{"compound": "CMoN3TaW2", "space_group": "No. 156", "method": "PET-OMat-S (machine-learned potential)", "c44 [GPa]": 222.1, "frequency of the highest optical mode at Γ in the computed cell [cm^-1]": 684.9, "mixing enthalpy with respect to P3m1 TaMo3CN3 and P3m1 TaW3CN3 [meV atom⁻¹]": -36.60}
{"compound": "GeHf3Rh3Si2", "space_group": "No. 174", "method": "PBEsol", "remark": "doubtful: the cell and its end members may not have kept one structure", "mixing enthalpy with respect to P-62m HfRhGe and P-62m HfRhSi [meV atom⁻¹]": -9.370}
{"compound": "(1 0 0) Fe2Ni3 surface", "space_group": "No. 12", "system": "7.1 Å slab", "method": "LDA", "remark": "doubtful: it includes the strain energy of another functional's geometry", "surface energy γ [J/m²]": 3.36}
{"compound": "Al2Cu", "space_group": "C2/m", "system": "(001) surface, 13.5 Å film", "method": "PBEsol", "N(E) within ~0.2 eV of E_F [states/eV per atom]": 0.316}
{"compound": "2H-MoTe2", "space_group": "P63/mmc", "system": "In substituting for Mo, 25% In", "method": "r2SCAN", "calculated HOMO-LUMO energy gap ΔE_HL [eV]": 0.000}
{"compound": "(11-20) Hg2Th surface", "space_group": "No. 194", "system": "4.8 Å slab", "method": "r2SCAN", "average distance from each atom to its closest neighbor [angstrom]": 3.215, "film thickness (nucleus to nucleus) [angstrom]": 3.042, "shortest nearest-neighbor distance [angstrom]": 3.196}
{"compound": "ordered GaSb0.75P0.25", "space_group": "No. 215", "method": "PBE", "ΔE_f [eV per atom]": -0.18}
{"compound": "Al2As2LaRb", "space_group": "No. 6", "system": "Sb substitutional on As (Sb_As) (3-fold site), 1 out of 8", "method": "PBE", "unit-cell edge length a [angstrom]": 5.676, "b-axis length [angstrom]": 4.129, "c-axis lattice parameter [angstrom]": 8.881, "average distance from the impurity site to the 3 nearest atoms [angstrom]": 2.851, "lattice volume change on a per-atom basis [%]": 1.230}
{"compound": "PdSi2Ti", "space_group": "No. 31", "method": "LDA", "N(E) within ~0.2 eV of E_F [states/eV per atom]": 0.425}
{"compound": "Na4O8SSe", "space_group": "No. 22", "system": "N substitutional on O (N_O) (4-fold site), 1 out of 16", "method": "r2SCAN", "substitution energy [eV]": 4.80}
{"compound": "(1 0 0) ordered Cd0.2Zn0.8Se surface", "space_group": "No. 119", "system": "6.2 Å slab", "method": "LDA", "remark": "doubtful: it includes the strain energy of another functional's geometry", "surface energy γ [J/m²]": 0.60}
{"compound": "(0001) Nb2Ru9Ta surface", "space_group": "No. 164", "system": "20.0 Å slab", "method": "PBEsol", "average distance from each atom to its closest neighbor [angstrom]": 2.668, "film thickness (nucleus to nucleus) [angstrom]": 17.67, "shortest nearest-neighbor distance [angstrom]": 2.596}